Simulation summary

crystal  space group  case  functional  result
Ta3Ru  P4/mmm  +1.5% biaxial strain in the (001) plane  MACE-MPA-0 (machine-learned potential)  elastic strain energy 10.39 meV per atom; avg. in-plane stress (+ = tension) 6.420 GPa
MgHg2S3  Cm  ordered variant in Cm  PET-OMAD-S (machine-learned potential)  enthalpy of formation -0.59 eV per atom
CSi4  Imm2  -  GFN1-xTB (tight binding)  atomic volume 17.0 Å³ per atom
Pb4As2O  I4mm  -  DFT (PBEsol)  enthalpy of formation -0.19 eV per atom